DFT results

crystal & system & functional & remark & minimum energy thermochemically required for the reaction at 0 K [eV] \\
\hline
gas-phase dissociative electron attachment e⁻ + nPrNH2 → C2H5 + CH2NH2⁻ & parent molecule: propylamine & r²SCAN-D4//ωB97X-D3(BJ) & not checked against measurements & 3.77 \\
gas-phase dissociative ionization e⁻ + Ga(allyl)Me2 → GaMe2⁺ + allyl + 2 e⁻ & - & CCSD(T)//ωB97X-D3(BJ) & not checked against measurements & 8.61 \\
O⁺ fragment ion production via e⁻ + TiOI → TiI + O⁺ + 2e⁻ in the gas phase & - & ωB97M-V//ωB97X-D3(BJ) & not checked against measurements & 20.74 \\
the gas-phase dissociative electron attachment e⁻ + WO2Cl → WOCl⁻ + O & - & CCSD(T)//ωB97X-D3(BJ) & not checked against measurements; some of this molecule's thresholds have a large triples correction; a ground state's spin is unsure & 5.22 \\
gas-phase dissociative electron attachment e⁻ + As(NMe2)2 → As(NMe2)⁻ + NMe2 & - & B2GP-PLYP-D3(BJ)//ωB97X-D3(BJ) & not checked against measurements & 1.57 \\
dissociative ionization of gaseous CH₂FCH₂ by electron impact to give rearranged CH₂FCH⁺, neutral H and 2 outgoing electrons & parent molecule: 2-fluoroethyl radical & CCSD(T)//ωB97X-D3(BJ) & not checked against measurements & 11.65 \\
Cl-loss channel forming AsH₂⁻ in DEA to gaseous AsH₂Cl & - & B2GP-PLYP-D3(BJ)//ωB97X-D3(BJ) & not checked against measurements & 1.94 \\
gas-phase ion-pair formation e⁻ + AlCl2(dmae) → AlCl2⁻ + dmae⁺ (rearranged) + e⁻ & dmae: 2-dimethylaminoethoxo & ωB97M-V//ωB97X-D3(BJ) & not checked against measurements & 8.61 \\
gas-phase dissociative ionization e⁻ + PhNO2 → Ph + NO2⁺ + 2 e⁻ & parent molecule: nitrobenzene & CCSD(T)//ωB97X-D3(BJ) & - & 12.68 \\
gas-phase ion-pair formation e⁻ + GaMe → Ga⁺ + CH3⁻ + e⁻ & - & ωB97M-V//ωB97X-D3(BJ) & not checked against measurements & 8.53 \\
gas-phase dissociative ionization e⁻ + HNEt2 → CH3CH2NHCH2CH2 + H⁺ + 2 e⁻ & parent molecule: diethylamine & CCSD(T)//ωB97X-D3(BJ) & - & 17.91 \\
the gas-phase ion-pair formation e⁻ + AlCl(NEt2) → Al(NEt2)⁺ + Cl⁻ + e⁻ & - & B2GP-PLYP-D3(BJ)//ωB97X-D3(BJ) & not checked against measurements & 7.40 \\
the gas-phase dissociative ionization e⁻ + Pb(OH)3 → Pb(OH)2 + OH⁺ + 2 e⁻ & - & r²SCAN-D4//ωB97X-D3(BJ) & not checked against measurements & 14.08 \\
the gas-phase dissociative ionization e⁻ + HfOI2 → HfOI⁺ + I + 2 e⁻ & - & CCSD(T)//ωB97X-D3(BJ) & not checked against measurements & 11.00 \\
O-loss channel forming TeO(OH)₂⁻ in DEA to gaseous TeO₂(OH)₂ & - & r²SCAN-D4//ωB97X-D3(BJ) & not checked against measurements & 1.00 \\
dissociative attachment (e + SnF → Sn⁻ + F, gas phase) & - & CCSD(T)//ωB97X-D3(BJ) & not checked against measurements & 3.66 \\